Calculations on holes in LaAlWO6 (P312) with r2SCAN with spin–orbit coupling yield a thermopower S with 1e+18 carriers/cm³ at 600 K of 820 μV K⁻¹, a thermopower S with 1e+19 carriers/cm³ at 600 K of 622 μV K⁻¹, a thermopower S with 1e+20 carriers/cm³ at 600 K of 425 μV K⁻¹ and a thermopower S with 1e+21 carriers/cm³ at 600 K of 235 μV K⁻¹.
Calculations on holes in C3H4LiN7O (P-1, no. 2) with HSE06 with spin–orbit coupling yield a thermopower S with 1e+18 carriers/cm³ at 600 K of 765 μV K⁻¹, a thermopower S with 1e+19 carriers/cm³ at 600 K of 566 μV K⁻¹, a thermopower S with 1e+20 carriers/cm³ at 600 K of 367 μV K⁻¹ and a thermopower S with 1e+21 carriers/cm³ at 600 K of 161 μV K⁻¹.
Calculations on electrons in the conduction band of LaBS3 (Pna21, no. 33) with r2SCAN with spin–orbit coupling yield a thermopower S with 1e+18 carriers/cm³ at 600 K of -776 μV K⁻¹, a thermopower S with 1e+19 carriers/cm³ at 600 K of -578 μV K⁻¹, a thermopower S with 1e+20 carriers/cm³ at 600 K of -379 μV K⁻¹ and a thermopower S with 1e+21 carriers/cm³ at 600 K of -180 μV K⁻¹.
Calculations on electrons in the conduction band of Li2C6H4O8S2·2H2O (P-1, no. 2) with HSE06 with spin–orbit coupling (remark: The electrons are so heavy that they may hop rather than move in bands, which the calculation assumes) yield a thermopower S with 1e+18 carriers/cm³ at 600 K of -739 μV K⁻¹, a thermopower S with 1e+19 carriers/cm³ at 600 K of -541 μV K⁻¹, a thermopower S with 1e+20 carriers/cm³ at 600 K of -342 μV K⁻¹ and a thermopower S with 1e+21 carriers/cm³ at 600 K of -138 μV K⁻¹.
With r2SCAN with spin–orbit coupling, we obtain for electrons in LaCuTeS (P21/c) (remark: The undoped crystal's own electrons and holes change the coefficient by 10 μV/K or more up to 10¹⁸ per cm³ at 600 K and up to 10¹⁹ at 900 K, and the second set's often at heavier doping and lower temperature too. Those values hang on the gap, and on giving electrons and holes the same relaxation time. r2SCAN usually makes a gap too narrow. HSE06 gives these bands a gap of 0.87 eV) a thermopower S with 1e+18 carriers/cm³ at 600 K of -488 μV K⁻¹, a thermopower S with 1e+19 carriers/cm³ at 600 K of -330 μV K⁻¹, a thermopower S with 1e+20 carriers/cm³ at 600 K of -153 μV K⁻¹ and a thermopower S with 1e+21 carriers/cm³ at 600 K of -42 μV K⁻¹.
Calculations on holes in LaScO2S (P4mm) with HSE06 with spin–orbit coupling yield a thermopower S with 1e+18 carriers/cm³ at 600 K of 648 μV K⁻¹, a thermopower S with 1e+19 carriers/cm³ at 600 K of 451 μV K⁻¹, a thermopower S with 1e+20 carriers/cm³ at 600 K of 264 μV K⁻¹ and a thermopower S with 1e+21 carriers/cm³ at 600 K of 122 μV K⁻¹.
Calculations on holes in ordered BeSnAs1.5P0.5 (C2, no. 5) with HSE06 with spin–orbit coupling yield a thermopower S with 1e+18 carriers/cm³ at 600 K of 516 μV K⁻¹, a thermopower S with 1e+19 carriers/cm³ at 600 K of 326 μV K⁻¹, a thermopower S with 1e+20 carriers/cm³ at 600 K of 168 μV K⁻¹ and a thermopower S with 1e+21 carriers/cm³ at 600 K of 65 μV K⁻¹.
With r2SCAN with spin–orbit coupling, we obtain for electrons in the conduction band of Ag2CdSiO4 (I-4, no. 82) (remark: The undoped crystal's own electrons and holes change the coefficient by 10 μV/K or more up to 10¹⁹ per cm³ at 600 K and up to 10¹⁹ at 900 K, and the second set's often at heavier doping and lower temperature too. Those values hang on the gap, and on giving electrons and holes the same relaxation time. r2SCAN usually makes a gap too narrow. HSE06 gives these bands a gap of 1.24 eV) a thermopower S with 1e+18 carriers/cm³ at 600 K of -185 μV K⁻¹, a thermopower S with 1e+19 carriers/cm³ at 600 K of -222 μV K⁻¹ and a thermopower S with 1e+20 carriers/cm³ at 600 K of -95 μV K⁻¹.
With HSE06 with spin–orbit coupling, we obtain for electrons in the conduction band of PtCr2O8 (C2/m, no. 12) a thermopower S with 1e+18 carriers/cm³ at 600 K of -701 μV K⁻¹, a thermopower S with 1e+19 carriers/cm³ at 600 K of -503 μV K⁻¹, a thermopower S with 1e+20 carriers/cm³ at 600 K of -308 μV K⁻¹ and a thermopower S with 1e+21 carriers/cm³ at 600 K of -130 μV K⁻¹.
With r2SCAN with spin–orbit coupling, we obtain for electrons in the conduction band of ordered K1.5Na0.5PO3F (P-3m1, no. 164) a thermopower S with 1e+18 carriers/cm³ at 600 K of -502 μV K⁻¹, a thermopower S with 1e+19 carriers/cm³ at 600 K of -306 μV K⁻¹ and a thermopower S with 1e+20 carriers/cm³ at 600 K of -130 μV K⁻¹.
Calculations on electrons in the conduction band of wurtzite-stannite Ag2ZnSiS4 with r2SCAN with spin–orbit coupling yield a thermopower S with 1e+18 carriers/cm³ at 600 K of -398 μV K⁻¹, a thermopower S with 1e+19 carriers/cm³ at 600 K of -209 μV K⁻¹ and a thermopower S with 1e+20 carriers/cm³ at 600 K of -70 μV K⁻¹.
Calculations on electrons in the conduction band of Pt5TlAs (P4/mmm, no. 123) with HSE06 with spin–orbit coupling yield a thermopower S with 1e+18 carriers/cm³ at 600 K of -3 μV K⁻¹, a thermopower S with 1e+19 carriers/cm³ at 600 K of -3 μV K⁻¹, a thermopower S with 1e+20 carriers/cm³ at 600 K of -4 μV K⁻¹ and a thermopower S with 1e+21 carriers/cm³ at 600 K of -11 μV K⁻¹.
Calculations on electrons in the conduction band of ordered Hf0.5Ti0.5O2 (P1, no. 1) with r2SCAN with spin–orbit coupling (remark: The electrons are so heavy that they may hop rather than move in bands, which the calculation assumes) yield a thermopower S with 1e+18 carriers/cm³ at 600 K of -770 μV K⁻¹, a thermopower S with 1e+19 carriers/cm³ at 600 K of -571 μV K⁻¹, a thermopower S with 1e+20 carriers/cm³ at 600 K of -373 μV K⁻¹ and a thermopower S with 1e+21 carriers/cm³ at 600 K of -173 μV K⁻¹.
Calculations on holes in NaCa4(BO3)3 (Ama2, no. 40) with HSE06 with spin–orbit coupling (remark: The holes are so heavy that they may hop rather than move in bands, which the calculation assumes) yield a thermopower S with 1e+18 carriers/cm³ at 600 K of 768 μV K⁻¹, a thermopower S with 1e+19 carriers/cm³ at 600 K of 570 μV K⁻¹, a thermopower S with 1e+20 carriers/cm³ at 600 K of 371 μV K⁻¹ and a thermopower S with 1e+21 carriers/cm³ at 600 K of 166 μV K⁻¹.
Calculations on electrons in the conduction band of AuBS2 (C2/c, no. 15) with HSE06 with spin–orbit coupling yield a thermopower S with 1e+18 carriers/cm³ at 600 K of -728 μV K⁻¹, a thermopower S with 1e+19 carriers/cm³ at 600 K of -530 μV K⁻¹, a thermopower S with 1e+20 carriers/cm³ at 600 K of -332 μV K⁻¹ and a thermopower S with 1e+21 carriers/cm³ at 600 K of -139 μV K⁻¹.
Calculations on holes in luzonite-type In3GaAs4 (P-43m) with r2SCAN with spin–orbit coupling (remark: The undoped crystal's own electrons and holes change the coefficient by 10 μV/K or more up to 10¹⁸ per cm³ at 300 K, up to 10¹⁹ at 600 K and up to 10¹⁹ at 900 K, and the second set's often at heavier doping and lower temperature too. Those values, of which some even have their sign reversed, hang on the gap, and on giving electrons and holes the same relaxation time. r2SCAN usually makes a gap too narrow. HSE06 gives these bands a gap of 0.48 eV) yield a thermopower S with 1e+18 carriers/cm³ at 600 K of -44 μV K⁻¹, a thermopower S with 1e+19 carriers/cm³ at 600 K of 326 μV K⁻¹, a thermopower S with 1e+20 carriers/cm³ at 600 K of 193 μV K⁻¹ and a thermopower S with 1e+21 carriers/cm³ at 600 K of 80 μV K⁻¹.
With r2SCAN with spin–orbit coupling, we obtain for electrons in the conduction band of ordered Ba0.25Sr0.75BiO3 (P1, no. 1) (remark: The undoped crystal's own electrons and holes change the coefficient by 10 μV/K or more up to 10¹⁸ per cm³ at 600 K and up to 10¹⁹ at 900 K, and the second set's often at heavier doping and lower temperature too. Those values hang on the gap, and on giving electrons and holes the same relaxation time. r2SCAN usually makes a gap too narrow. HSE06 gives these bands a gap of 0.96 eV) a thermopower S with 1e+18 carriers/cm³ at 600 K of -410 μV K⁻¹, a thermopower S with 1e+19 carriers/cm³ at 600 K of -297 μV K⁻¹, a thermopower S with 1e+20 carriers/cm³ at 600 K of -149 μV K⁻¹ and a thermopower S with 1e+21 carriers/cm³ at 600 K of -65 μV K⁻¹.
Calculations on electrons in the conduction band of KAlMo2O8 (potassium aluminum molybdate) (P-3m1, no. 164) with HSE06 with spin–orbit coupling (remark: The electrons are so heavy that they may hop rather than move in bands, which the calculation assumes) yield a thermopower S with 1e+18 carriers/cm³ at 600 K of -847 μV K⁻¹, a thermopower S with 1e+19 carriers/cm³ at 600 K of -649 μV K⁻¹, a thermopower S with 1e+20 carriers/cm³ at 600 K of -450 μV K⁻¹ and a thermopower S with 1e+21 carriers/cm³ at 600 K of -250 μV K⁻¹.
With r2SCAN with spin–orbit coupling, we obtain for electrons in the conduction band of NaSCN·2H2O (C2/c, no. 15) a thermopower S with 1e+18 carriers/cm³ at 600 K of -602 μV K⁻¹, a thermopower S with 1e+19 carriers/cm³ at 600 K of -406 μV K⁻¹, a thermopower S with 1e+20 carriers/cm³ at 600 K of -231 μV K⁻¹ and a thermopower S with 1e+21 carriers/cm³ at 600 K of -108 μV K⁻¹.
With HSE06 with spin–orbit coupling, we obtain for holes in cinnabar-type mercury selenide a thermopower S with 1e+18 carriers/cm³ at 600 K of 692 μV K⁻¹, a thermopower S with 1e+19 carriers/cm³ at 600 K of 494 μV K⁻¹, a thermopower S with 1e+20 carriers/cm³ at 600 K of 296 μV K⁻¹ and a thermopower S with 1e+21 carriers/cm³ at 600 K of 114 μV K⁻¹.
With r2SCAN with spin–orbit coupling, we obtain for electrons in MgZn2TeO6 (C2/c) a thermopower S with 1e+18 carriers/cm³ at 600 K of -438 μV K⁻¹, a thermopower S with 1e+19 carriers/cm³ at 600 K of -245 μV K⁻¹ and a thermopower S with 1e+20 carriers/cm³ at 600 K of -89 μV K⁻¹.
With r2SCAN with spin–orbit coupling, we obtain for holes in WGe2 (tungsten digermanide) (Pnma, no. 62) (remark: The undoped crystal's own electrons and holes change the coefficient by 10 μV/K or more up to 10²¹ per cm³ at 300 K, up to 10²¹ at 600 K and up to 10²¹ at 900 K, and the second set's often at heavier doping and lower temperature too. Those values hang on the overlap, and on giving electrons and holes the same relaxation time. HSE06 gives these bands no gap) a thermopower S with 1e+18 carriers/cm³ at 600 K of 9 μV K⁻¹, a thermopower S with 1e+19 carriers/cm³ at 600 K of 9 μV K⁻¹, a thermopower S with 1e+20 carriers/cm³ at 600 K of 12 μV K⁻¹ and a thermopower S with 1e+21 carriers/cm³ at 600 K of 26 μV K⁻¹.
Calculations on electrons in the conduction band of Cd2SnO4 (cadmium stannate) (Pbam, no. 55) with HSE06 with spin–orbit coupling yield a thermopower S with 1e+18 carriers/cm³ at 600 K of -380 μV K⁻¹, a thermopower S with 1e+19 carriers/cm³ at 600 K of -192 μV K⁻¹ and a thermopower S with 1e+20 carriers/cm³ at 600 K of -60 μV K⁻¹.
With HSE06 with spin–orbit coupling, we obtain for electrons in the conduction band of GaVO4 (gallium vanadate) (C2/m, no. 12) a thermopower S with 1e+18 carriers/cm³ at 600 K of -835 μV K⁻¹, a thermopower S with 1e+19 carriers/cm³ at 600 K of -637 μV K⁻¹, a thermopower S with 1e+20 carriers/cm³ at 600 K of -438 μV K⁻¹ and a thermopower S with 1e+21 carriers/cm³ at 600 K of -238 μV K⁻¹.
Calculations on holes in DyCuSn (P63mc, no. 186) with HSE06 yield a thermopower S with 1e+18 carriers/cm³ at 600 K of -19 μV K⁻¹, a thermopower S with 1e+19 carriers/cm³ at 600 K of -19 μV K⁻¹, a thermopower S with 1e+20 carriers/cm³ at 600 K of -18 μV K⁻¹ and a thermopower S with 1e+21 carriers/cm³ at 600 K of 5 μV K⁻¹.
With HSE06 with spin–orbit coupling, we obtain for holes in Rb2Sn2O3 (R-3m) a thermopower S with 1e+18 carriers/cm³ at 600 K of 413 μV K⁻¹, a thermopower S with 1e+19 carriers/cm³ at 600 K of 223 μV K⁻¹ and a thermopower S with 1e+20 carriers/cm³ at 600 K of 80 μV K⁻¹.
With r2SCAN with spin–orbit coupling, we obtain for electrons in the conduction band of Ba2Ca2Bi2Se (I4/mmm, no. 139) (remark: The undoped crystal's own electrons and holes change the coefficient by 10 μV/K or more up to 10¹⁸ per cm³ at 600 K and up to 10¹⁹ at 900 K, and the second set's often at heavier doping and lower temperature too. Those values hang on the gap, and on giving electrons and holes the same relaxation time. r2SCAN usually makes a gap too narrow. HSE06 gives these bands a gap of 0.45 eV) a thermopower S with 1e+18 carriers/cm³ at 600 K of -168 μV K⁻¹, a thermopower S with 1e+19 carriers/cm³ at 600 K of -243 μV K⁻¹ and a thermopower S with 1e+20 carriers/cm³ at 600 K of -105 μV K⁻¹.
Calculations on holes in BaSr2As2 (P-3m1, no. 164) with HSE06 with spin–orbit coupling yield a thermopower S with 1e+18 carriers/cm³ at 600 K of 764 μV K⁻¹, a thermopower S with 1e+19 carriers/cm³ at 600 K of 566 μV K⁻¹, a thermopower S with 1e+20 carriers/cm³ at 600 K of 368 μV K⁻¹ and a thermopower S with 1e+21 carriers/cm³ at 600 K of 173 μV K⁻¹.
With HSE06 with spin–orbit coupling, we obtain for holes in WSe2 (tungsten diselenide) (P-6m2, no. 187) a thermopower S with 1e+18 carriers/cm³ at 600 K of 625 μV K⁻¹, a thermopower S with 1e+19 carriers/cm³ at 600 K of 428 μV K⁻¹, a thermopower S with 1e+20 carriers/cm³ at 600 K of 237 μV K⁻¹ and a thermopower S with 1e+21 carriers/cm³ at 600 K of 68 μV K⁻¹.
Calculations on holes in Rb2Au3Tl (Pmma, no. 51) with HSE06 with spin–orbit coupling yield a thermopower S with 1e+18 carriers/cm³ at 600 K of -7 μV K⁻¹, a thermopower S with 1e+19 carriers/cm³ at 600 K of -7 μV K⁻¹, a thermopower S with 1e+20 carriers/cm³ at 600 K of -4 μV K⁻¹ and a thermopower S with 1e+21 carriers/cm³ at 600 K of 7 μV K⁻¹.
Calculations on electrons in the conduction band of ordered AgInSe1.5S0.5 (C2, no. 5) with HSE06 with spin–orbit coupling yield a thermopower S with 1e+18 carriers/cm³ at 600 K of -324 μV K⁻¹, a thermopower S with 1e+19 carriers/cm³ at 600 K of -147 μV K⁻¹ and a thermopower S with 1e+20 carriers/cm³ at 600 K of -46 μV K⁻¹.
With r2SCAN with spin–orbit coupling, we obtain for electrons in the conduction band of TbMoO4Cl (C2/m, no. 12) a thermopower S with 1e+18 carriers/cm³ at 600 K of -632 μV K⁻¹, a thermopower S with 1e+19 carriers/cm³ at 600 K of -434 μV K⁻¹, a thermopower S with 1e+20 carriers/cm³ at 600 K of -241 μV K⁻¹ and a thermopower S with 1e+21 carriers/cm³ at 600 K of -81 μV K⁻¹.